- (111) Ho2InSe surface (P4/nmm, #129): r2SCAN γ_surf 0.75 J m-2
- (01-12) delafossite AlCuO2 surface (R-3m, #166): r²SCAN+rVV10 γ_surf 1.31 J m-2